DFT results

[r²SCAN] GaPt2Mg4Si (P-6m2): principal EFG component V_zz at the Ga site = 16.8 ×10²¹ V/m², asymmetry parameter of the electric field gradient at Ga = 0.00, magnitude of e²qQ/h at the Ga site = 69.4 MHz, highest pure quadrupole resonance frequency of gallium = 34.7 MHz, principal EFG component V_zz at the Si site = 5.31 ×10²¹ V/m², asymmetry parameter of the electric field gradient at Si = 0.00
[r²SCAN] Co2Sc3Ge4 (C2/m): principal EFG component V_zz at the Co site = 4.00 ×10²¹ V/m², asymmetry parameter of the electric field gradient at Co = 0.89, magnitude of e²qQ/h at the Co site = 40.7 MHz, highest pure quadrupole resonance frequency of cobalt = 7.96 MHz
[r²SCAN] AgCa8N4 (I4/m): principal EFG component V_zz at the Ag site = 5.98 ×10²¹ V/m², asymmetry parameter of the electric field gradient at Ag = 0.00, principal EFG component V_zz at the N site = -1.12 ×10²¹ V/m², asymmetry parameter of the electric field gradient at N = 0.81, magnitude of e²qQ/h at the N site = 0.552 MHz, highest pure quadrupole resonance frequency of nitrogen = 0.525 MHz
[r²SCAN+U+rVV10] CuCdBr4 (P21/c): principal EFG component V_zz at the Cu site = -12.0 ×10²¹ V/m², asymmetry parameter of the electric field gradient at Cu = 0.07, magnitude of e²qQ/h at the Cu site = 64.1 MHz, highest pure quadrupole resonance frequency of copper = 32.1 MHz, principal EFG component V_zz at the Cd site = -4.70 ×10²¹ V/m², asymmetry parameter of the electric field gradient at Cd = 0.21
[r²SCAN] Al4Pd2YCa (Amm2): principal EFG component V_zz at the Ca site = -2.51 ×10²¹ V/m², asymmetry parameter of the electric field gradient at Ca = 0.81, magnitude of e²qQ/h at the Ca site = 2.47 MHz, highest pure quadrupole resonance frequency of calcium = 0.492 MHz, principal EFG component V_zz at the Y site = 7.89 ×10²¹ V/m², asymmetry parameter of the electric field gradient at Y = 0.95
[r²SCAN+rVV10] CuP4Se3I (Cmce): principal EFG component V_zz at the Cu site = -0.98 ×10²¹ V/m², asymmetry parameter of the electric field gradient at Cu = 0.98, magnitude of e²qQ/h at the Cu site = 5.20 MHz, highest pure quadrupole resonance frequency of copper = 2.99 MHz, principal EFG component V_zz at the I site = 22.3 ×10²¹ V/m², asymmetry parameter of the electric field gradient at I = 0.83
[r²SCAN+rVV10] C14H14Au2Cl2FeO2 (P-1): principal EFG component V_zz at the Fe site = 9.70 ×10²¹ V/m², asymmetry parameter of the electric field gradient at Fe = 0.59
[r²SCAN] NaBrO2 (P21/c): principal EFG component V_zz at the Na site = -0.80 ×10²¹ V/m², asymmetry parameter of the electric field gradient at Na = 0.52, magnitude of e²qQ/h at the Na site = 2.01 MHz, highest pure quadrupole resonance frequency of sodium = 1.05 MHz, principal EFG component V_zz at the Br site = -100 ×10²¹ V/m², asymmetry parameter of the electric field gradient at Br = 0.38
[r²SCAN] AgAu6Sn (P-6m2): principal EFG component V_zz at the Sn site = 4.72 ×10²¹ V/m², asymmetry parameter of the electric field gradient at Sn = 0.00
[r²SCAN+rVV10] La4SiBiN (Cmcm): principal EFG component V_zz at the N site = 2.77 ×10²¹ V/m², asymmetry parameter of the electric field gradient at N = 0.14, magnitude of e²qQ/h at the N site = 1.37 MHz, highest pure quadrupole resonance frequency of nitrogen = 1.07 MHz
[r²SCAN] LaSiP3 (P21/c): principal EFG component V_zz at the La site = 12.1 ×10²¹ V/m², asymmetry parameter of the electric field gradient at La = 0.76, magnitude of e²qQ/h at the La site = 60.1 MHz, highest pure quadrupole resonance frequency of lanthanum = 12.1 MHz, principal EFG component V_zz at the Si site = -2.53 ×10²¹ V/m², asymmetry parameter of the electric field gradient at Si = 0.92
[r²SCAN] CdCa2P2 (Cmc21): principal EFG component V_zz at the Cd site = 5.93 ×10²¹ V/m², asymmetry parameter of the electric field gradient at Cd = 0.59
[r²SCAN] InPtSr4 (C2/c): principal EFG component V_zz at the In site = 8.00 ×10²¹ V/m², asymmetry parameter of the electric field gradient at In = 0.59, magnitude of e²qQ/h at the In site = 149 MHz, highest pure quadrupole resonance frequency of indium = 24.2 MHz
[r²SCAN] Fe5Ni2Pt (I4/mmm): principal EFG component V_zz at the Ni site = -0.76 ×10²¹ V/m², asymmetry parameter of the electric field gradient at Ni = 0.00, magnitude of e²qQ/h at the Ni site = 2.96 MHz, highest pure quadrupole resonance frequency of nickel = 1.48 MHz
[r²SCAN] Sc2NS (P63/mmc): principal EFG component V_zz at the Sc site = -0.01 ×10²¹ V/m², principal EFG component V_zz at the N site = 0.11 ×10²¹ V/m², asymmetry parameter of the electric field gradient at N = 0.00, magnitude of e²qQ/h at the N site = 0.056 MHz, highest pure quadrupole resonance frequency of nitrogen = 0.042 MHz, principal EFG component V_zz at the S site = 3.12 ×10²¹ V/m²
[r²SCAN+rVV10] C7H9N (P43): principal EFG component V_zz at the N site = -9.07 ×10²¹ V/m², asymmetry parameter of the electric field gradient at N = 0.37, magnitude of e²qQ/h at the N site = 4.48 MHz, highest pure quadrupole resonance frequency of nitrogen = 3.77 MHz